Formula & Symmetry & System & Method & Remark & Result \\
\hline
loss of one H atom from adsorbed CH$_{3}$CCH$_{2}$ to the surface, forming CH$_{2}$CCH$_{2}$* and H*, on Si-terminated WSi$_{2}$(112) in the tetragonal phase & - & - & rev-vdW-DF2 & this method missed its lab check & intrinsic activation energy of the surface step, from the adsorbed reactant 1.14 eV \\
a-Si:H (10% H, H$_{12}$Si$_{108}$ cell) & - & reaction Si-H + H2O → Si-OH + H2 of one molecule with one Si-H bond, at one 1.5 Å bond picked for a low transition state, with the attacked Si bonded to H at 1.50, Si at 2.30, Si at 2.32 and Si at 2.32 Å, and the leaving H to 1 Si & rev-vdW-DF2 on r2SCAN+rVV10 geometries & barely checked against measurements; a learned potential made the glass; some cells of the glass have a lower form; probably about 0.2 eV too low, to judge by coupled cluster on molecules & relative TS energy ΔE$_{TS}$ (w.r.t. the gas-phase reactant and guest-free glass) 1.06 eV \\
water-solvated [WO(C$_{4}$H$_{4}$O$_{5}$)(OH)$_{2}$] complex & - & distorted octahedral, singlet, ligand bound by 1 alcohol O and 2 carboxyl O, protonated at carboxyl O; ligand, in any protonation state: L-malate & ωB97M-V/SMD//B3LYP-D4 with no outer waters & - & q$_{IAO}$(W) 2.12 e; intrinsic atomic orbital charge on the L-malate ligand -0.87 e; average IAO charge per hydroxide ligand -0.33 e; O(oxo) IAO charge -0.60 e; IAO partial charge of the most positively charged hydrogen atom 0.441 e \\
single gas-phase pair of neutral Sn and W atoms & - & lowest-energy state found, separate α and β spatial orbitals & scalar-relativistic Hartree-Fock & unlike r2SCAN's & number of unpaired electrons (n$_{α}$ − n$_{β}$) at r = 1.4 Å 4; number of unpaired electrons (n$_{α}$ − n$_{β}$) at r = 1.5 Å 4 \\
amorphous multicomponent oxide with In, Ga and Zn cations in a mole ratio of 2:1:1 & - & O atom (bonded to 1 In, 1 Ga and 1 Zn at 1.84 to 2.09 Å), quenched sample no. 3, free of defects & r2SCAN with semicore states & such values missed their lab check; a learned potential made the glass & ¹⁷O quadrupolar coupling constant C_Q 5.71 MHz \\
titanium trialuminide & I4/mmm & point defect Ru$_{\mathrm{Ti}}$, TiAl3 prototype, Pearson symbol tI8 & PBEsol & not checked against measurements & formation energy relative to the most stable Ru site in the extreme Al-rich limit, where a native defect has zero formation energy 0.00 eV; formation energy relative to the most stable Ru site in the extreme Ti-rich limit, where a native defect has zero formation energy 0.10 eV; formation energy relative to the most stable Ru site, at the midpoint of the chemical potential range 0.00 eV \\
reaction Mo(N(CH3)2)4(g) + 2 chd(g) → Mo(s) + 2 cyclo[CH2CH2CH2CH2CHCH](g) + 4 CH3NCH2(g) & - & chd: 1,3-cyclohexadiene & optB88-vdW//rev-vdW-DF2 & this method missed its lab check, putting depositions too far uphill & ΔE$_{el}$ for the reaction 0.78 eV; reaction free energy ΔG(T = 200 °C, p$_{i}$ = 1 bar for each gas) -1.61 eV; reaction free energy ΔG(T = 300 °C, p$_{i}$ = 1 bar for each gas) -2.06 eV; reaction free energy ΔG(T = 400 °C, p$_{i}$ = 1 bar for each gas) -2.51 eV \\
a 5-atom Mo cluster on bare monoclinic HfO2(-111) & - & lowest form found, unreacted with the surface & r2SCAN+rVV10 & this method missed its lab check; rests on an intact structure that is metastable against reacting with the surface & binding energy per atom relative to isolated adatoms (positive = bound) 2.36 eV; ΔE for detaching one adatom to infinite separation on the surface 2.93 eV \\
diamond (carbon) & - & point defect Ga$_{\mathrm{C}}$, M$_{tot}$ = 2 μ_B at q = +1, M$_{tot}$ = 1 μ_B at q = 0 & DD-r2SCAN & such values missed their lab check & emission FWHM at 0 K for electron capture in charge state +1 0.33 eV \\
MoO$_{2}$(NH$_{2}$)(ad) → MoO(NH$_{2}$)(ad) + O(ad) on β-Mo$_{2}$N(001) (Mo/N-terminated) & - & - & rev-vdW-DF2 & this method puts whole depositions too far uphill & reaction energy at infinite separation of the adsorbed species 0.31 eV \\
the reaction CH3C(O)CHC(CH2)O* + O* → CH2C(O)CHC(CH2)O* + OH* on Ru(10-15) & - & - & rev-vdW-DF2 & not checked against measurements & reaction energy at infinite separation of the adsorbed species -0.30 eV \\
the gas-phase dissociative electron attachment e⁻ + GeEtCl → GeCl⁻ + C2H5 & - & - & CCSD(T)//ωB97X-D3(BJ) & not checked against measurements & reaction threshold energy from thermochemistry at 0 K 1.28 eV \\
diamond cubic silicon & - & point defect In$_{\mathrm{Si}}$, charge 0, spin 1/2, about Cs symmetry, nucleus: Si with 3 Si at 2.33 to 2.35 Å and 1 In at 2.53 Å, 4.13 Å from the atom with the most spin, mean of 2 alike & r2SCAN on HSE06 geometries & the cell is far too small for this state; the isotropic part lacks core polarization & ²⁹Si isotropic hyperfine coupling constant -2.49 MHz; anisotropic ²⁹Si hyperfine constant b (A∥ = a + 2b) -3.11 MHz \\
parallel bilayer of GaSe-type AlS on H-MoTe2 in AbA CaaC stacking & - & stacking written from the bottom layer up, anion sites capitalized, lattice mismatch fully accommodated by strain & LDA & not checked against measurements & energy relative to AbA BccB stacking 11.89 meV per unit cell; van der Waals gap (distance between facing atomic planes) 3.296 Å; electrostatic potential jump from the vacuum below to the vacuum above 40.4 mV; interlayer C-mode frequency (rigid-layer approximation) 16.5 cm^-1; interlayer breathing frequency ω$_{LB}$ in the rigid-layer model 31.2 cm^-1 \\
reactant complex (RC) for the abstraction AlH(CH$_{3}$)$_{2}$(g) + H(g) → AlH(CH$_{2}$)(CH$_{3}$)(g) + H$_{2}$(g) & - & total electron spin 1/2 & ωB97X-D3(BJ) & - & d(C–H) for the bond broken by the reaction 1.10 Å; Mayer bond index of the C-H bond that the reaction cleaves 0.94; H–H distance (bond formed in the reaction) 3.15 Å; H–H Mayer bond order (bond formed in the reaction) 0.00 \\
N impurity replacing O at the 180° DW on (010) in the polar o-phase (Pca2_1) of Hf$_{0.5}$Zr$_{0.5}$O$_{2}$ & - & with the tetragonal pattern reversed and the polar layers in register, which is locally Pbca, cations ordered in planes that alternate along c, at +1% biaxial strain across the polar axis, charge -1, defect at (0.25, 0.75, 0.25) of the non-polar parent's cell, 3-fold O site, one defect per 53 Å² of wall & HSE06 on r2SCAN+rVV10 geometries & not checked against measurements; uncorrected for its images' field, which can attract the wall & binding energy between defect and domain wall, E$_{b}$ > 0 for attraction 0.066 eV; unsigned energy difference of the defect between the two domains 0.000 eV \\